Computed values

amorphous SiO2/HfO2 with an oxide layer of 50% Eu and 50% Gd
functional: DFT-r2SCAN
remark: a learned potential made the glass
threshold-voltage change (ΔVTH): -0.495 V
change in thickness on adding the layer: 2.65 Å
E_form per cation w.r.t. crystalline oxide: -0.188 eV

GaAs(100) grown on cubic C(100)
functional: r2SCAN+rVV10
shortest interatomic distance across the interface: 1.99 Å

ML WSi2N4 contacted by W(110)
functional: r2SCAN+rVV10 with HSE06 band edges
remark: this method failed a lab check: a barrier's change between two contacts, against spectra
electron Schottky barrier: 1.07 eV
hole Schottky barrier: 1.63 eV

Nb2AlC(0001) grown on Cu(111)
functional: r2SCAN+rVV10
work of separation W_sep: 4.38 J/m^2
shortest interatomic distance across the interface: 2.51 Å
contact potential difference Φ(Nb2AlC) − Φ(Cu): -0.0278 eV

Pt2Te3(0001) on Lu2O3(110)
functional: r2SCAN+rVV10 with HSE06 band edges
remark: this method failed a lab check: a barrier's change between two metals on one substrate
electron Schottky barrier: 3.73 eV
hole Schottky barrier: 1.99 eV

TiN(100) grown on GaP(110)
functional: r2SCAN+rVV10
shortest interatomic distance across the interface: 2.63 Å
interface dipole potential step ΔV: -1.65 eV

CdPSe3/ZrNCl vdW heterojunction
functional: HSE06 with r2SCAN's spin-orbit shift
computed band gap Eg of ZrNCl: 2.88 eV
computed band gap Eg of CdPSe3: 2.37 eV

P63/mmc Nb4AlC3(0001) on C2/c Bi2Se3O10(110), fit 2
functional: r2SCAN+rVV10 with HSE06 band edges
remark: this method failed a lab check: a barrier's change between two metals on one substrate
electron Schottky barrier: 1.46 eV
hole Schottky barrier: 3.23 eV

Ba2OTe(001) grown on ZrGeO4(001)
functional: r2SCAN+rVV10 with HSE06 band edges
ΔEv (Ba2OTe relative to ZrGeO4): 3.51 eV
ΔEc (Ba2OTe relative to ZrGeO4): 0.103 eV

HfO2(010) (Pbca) grown on CsCuO(100), coincidence cell 2
functional: r2SCAN+rVV10 with HSE06 band edges
ΔEv (HfO2 relative to CsCuO): -3.11 eV
ΔEc (HfO2 relative to CsCuO): 0.713 eV

Cu3Au(100) grown on NiSi(001)
functional: r2SCAN+rVV10
work of separation W_sep: 3.37 J/m^2
shortest interatomic distance across the interface: 2.25 Å
contact potential difference Φ(Cu3Au) − Φ(NiSi): -0.0821 eV

P-6m2 WC(11-20) on Pmc21 ScAlN2(100) [wurtzite (11-20)], fit 2
functional: r2SCAN+rVV10 with HSE06 band edges
remark: this method failed a lab check: a barrier's change between two metals on one substrate
electron Schottky barrier: 1.91 eV
hole Schottky barrier: 2.30 eV